First-principles data

r2SCAN with semicore states gives an O atom (bonded to 1 In, 1 Ga and 1 Zn at 1.87 to 2.10 Å) in amorphous InGaZnO4 (pristine, quenched model 2) (remark: such values missed their lab check; a learned potential made the glass) a ¹⁷O quadrupole coupling constant (C_Q) of 3.47 MHz.